VNi₂Zn (space group P4/mmm, #123)
functional: SCAN+rVV10
D(E) averaged from about 0.2 eV below to about 0.2 eV above EF: 0.608 states/eV per atom
mean Fermi speed: 3.896 10⁵ m/s

Ta₂TiVSi₄ (space group Pmm2, #25)
functional: DFT (PBEsol)
D(E) averaged from about 0.2 eV below to about 0.2 eV above EF: 0.486 states/eV per atom
isotropic shear modulus μ (Hill approximation): 66.92 GPa
Hill Young's modulus EH: 178.4 GPa
Hill-averaged Poisson ratio: 0.333
isotropic aggregate VP: 5.746 km/s
S-wave velocity of the polycrystalline material: 2.875 km/s

TiVWN₃ (space group P-6, #174)
functional: r2SCAN meta-GGA
D(E) averaged from about 0.2 eV below to about 0.2 eV above EF: 0.075 states/eV per atom

Sn₄Te₄SeS (space group P2/m, #10)
functional: rVV10
remark: doubtful
D(E) averaged from about 0.2 eV below to about 0.2 eV above EF: 0.548 states/eV per atom

MnCuSe2 (space group P-4m2)
functional: rVV10+SOC
D(E) averaged from about 0.2 eV below to about 0.2 eV above EF: 0.422 states/eV per atom
maximum site-projected spin moment: 3.693 μB
maximum on-site orbital magnetic moment (absolute value): 0.029 μB

SiSn (space group Cm)
functional: BEEF-vdW
D(E) averaged from about 0.2 eV below to about 0.2 eV above EF: 0.066 states/eV per atom

Pd₃InSnBi (space group R3, #146)
functional: DFT-LDA
D(E) averaged from about 0.2 eV below to about 0.2 eV above EF: 0.391 states/eV per atom

SrNi₂As₂ (space group I4/mmm, #139), +1.5% biaxial strain parallel to (100)
functional: OFR2
D(E) averaged from about 0.2 eV below to about 0.2 eV above EF: 0.637 states/eV per atom
E_strained − E_unstrained: 2.878 meV per atom
mean biaxial stress (tension positive): 2.072 GPa